Calculated properties

ordered Ge0.7Sn0.3 (space group Imm2, no. 44) was studied in DFT-PBE, where its computed energy gap equals 0.00 eV. Within HSE06@PBE, Mg4STe3 (space group P-4m2) (+1.5% biaxial strain in the (001) plane) is found to have a computed energy gap of 2.90 eV.